Calculated properties

formula & symmetry & case & theory & bandgap computed using the RPBE functional [eV] \\
\hline
NiBaSi & Pnma & compare: structure & RPBE & 0.00 \\